Computed values

[r2SCAN meta-GGA] PrY7V8O32 (I-4): shear modulus G = 63 GPa, E = 166 GPa
[r2SCAN+rVV10] Cd2SnSe4 (I-4): shear modulus G = 16 GPa, E = 42 GPa
[r2SCAN+rVV10] Zr3O (R32): D_calc = 6.75 g/cm³, energy above the convex hull of competing phases = -12 meV/atom, cohesive energy (E_coh) = 6.75 eV/atom, DOS at the Fermi level = 0.36 per eV per atom
[HSE06 hybrid DFT] Rb(O2)3 (C2/c): computed direct gap Eg^dir = 1.14 eV, computed band gap with SOC = 1.02 eV
[r2SCAN meta-GGA] Er3Ni6Si2 (Im-3m): volume = 14.7 Å³/atom
[HSE06 with spin-orbit coupling where it matters, over all directions] La2MgGeO6 (R-3): CBM effective mass = 1.17 m0
[DFT (PBEsol)] ScNb2Al4 (I4/mmm): E_f = -0.39 eV/atom
[HSE06 hybrid DFT] Ca3ZrO5 (I4/mcm): computed direct gap Eg^dir = 4.26 eV
[r2SCAN+rVV10] Ba2CdS3 (Pnma): shear modulus G = 26 GPa, E = 66 GPa
[r2SCANh] Sc11W12MoO48 (P2/m): computed bandgap = 1.17 eV
[r2SCAN+rVV10] (210) TaRhSi surface (Pnma): γ_surf = 2.79 J m⁻²
[r2SCAN meta-GGA] (101) Sc7Pt2S2 surface (C2/m): γ_surf = 1.09 J m⁻²
[r2SCAN meta-GGA] MgNi2Sb (Fm-3m): shear modulus G = 46 GPa, E = 123 GPa
[r2SCAN meta-GGA] Sc4Pt2GeAs (Pm): net magnetic moment μ = 0.00 μ_B/atom
[r2SCAN meta-GGA] Lu17Al6CrO36 (P1): shear modulus G = 80 GPa, E = 209 GPa
[r2SCAN meta-GGA] YMg2Pd5 (I4/mmm): E_f = -0.78 eV/atom